Within r2SCAN, an O atom (bonded to 2 In, 1 Ga and 1 Zn; 3.40 Å from the defect) at an O vacancy (charge 0; the missing O was bonded to 2 In and 1 Ga; nearest metals Ga at 1.9 Å, In at 1.9 Å, In at 2.4 Å, Zn at 3.3 Å and Zn at 3.4 Å) in InGaZnO4 (amorphous, low density, 4.75 g/cm³) (remark: not checked against measurements; a learned potential made the glass; the structure isn't a minimum in HSE06; with the core hole its sign may differ) is found to have an initial-state O 1s binding energy relative to the average for oxygen in the defect-free film of 0.75 eV and an initial-state chemical shift of the O 1s XPS binding energy from the same atom's defect-free value of 0.14 eV.